When the reaction Ru(dmbd)(CO)3 → Ru(dmbd)(CO)2* + CO (Ru(dmbd)(CO)3 = tricarbonyl(2,3-dimethylbutadiene)ruthenium) on amorphous TiO2 surface bearing 4.1 OH groups per nm² (1.46 nm² cell) is calculated with r2SCAN+rVV10 (remark: one patch of a glass that a learned potential made), the Ru-O distance at the transition state (a bond that the reaction forms) is 2.57 Å, the Ru-C distance at the transition state (a bond that the reaction breaks) is 2.57 Å, the lower bound on the transition state's imaginary frequency is 86 cm-1 and the zero-point correction to the transition-state energy (relative to the separated reactants) is -0.03 eV.